Computed values

r2SCAN+rVV10 gives the reaction N-[C6H12BO2]* + MoCl5 → N-MoCl4* + [C6H12BO2]Cl at a full inhibitor layer of pinacolborane (bound by HBpin + H* → BC6H12O2* + H2; 1.7 per nm²) on amorphous Si$_3$N$_4$ with 4.3 NH$_2$ and 4.3 NH per 100 Å² of surface (1.16 nm² cell) (remark: one patch of a glass that a learned potential made; the slab has a lower form) a Bader charge of the reacting N atom at the transition state of -1.56 e, a Bader charge of the reacting B atom at the transition state of 2.26 e, a Bader charge of the reacting Mo atom at the transition state of 2.06 e and a Bader charge of the reacting Cl atom at the transition state of -0.73 e.